Q: What does DFT (r2SCAN) give for ordered MgHf$_{0.5}$Zr$_{0.5}$ in P2$_{1}$/m?
A: The width of hyperbolic range is 0.00 eV and the mean interband ε2 from 800 to 2500 nm is 40.

Q: What does DFT (r2SCAN) give for CaMgAu$_{4}$Sn$_{2}$ in R$\bar{3}$m?
A: The resistivity times mean free path along worst axis is 19.8 ×10⁻¹⁶ Ω m².

Q: What does r²SCAN+rVV10 shifted to the HSE06 gap give for C16H12N2S in P-1?
A: The refractive index at 589 nm (at 49° from c) is 1.68, the refractive index at 589 nm (at 32° from a) is 1.91 and the refractive index at 589 nm (at 44° from c) is 2.07.

Q: What does DFT (r2SCAN) give for Ag$_{3}$NpSe$_{4}$ in C2/m?
A: The electrons per atom (filled shells, Ag 4d) is 9.8, the band centre from the Fermi level (filled shells, Ag 4d) is -3.92 eV, the electrons per atom (filled shells, Np 6d) is 2.3, the electrons per atom (filled shells, Np 5f) is 4.0, the band centre from the Fermi level (filled shells, Np 5f) is -1.38 eV and the electrons per atom (filled shells, Se 4p) is 4.6.

Q: What does DFT (r2SCAN) give for Fe$_{2}$RuPt$_{9}$ in P4/mmm?
A: The largest spin moment within a sphere is 3.59 μB.

Q: What does DFT (r2SCAN) give for RbHg$_{2}$O$_{2}$ in P$\bar{1}$?
A: The mean electron effective mass is 0.85 electron masses.

Task: estimate the DFT (r2SCAN) result for Mg$_{3}$HfNi$_{8}$ in R3m.
Answer: permittivity at 633 nm (ε1) -9.0 and permittivity at 633 nm (ε2) 17

Task: estimate the DFT (r2SCAN) result for YGaAl$_{2}$ in Cmcm.
Answer: electrons per atom (filled shells, Y 4d) 2.3, band centre from the Fermi level (filled shells, Y 4d) -1.94 eV, electrons per atom (filled shells, Ga 4s) 1.1, band centre from the Fermi level (filled shells, Ga 4s) -6.18 eV, electrons per atom (filled shells, Ga 4p) 2.2 and band centre from the Fermi level (filled shells, Ga 4p) -2.82 eV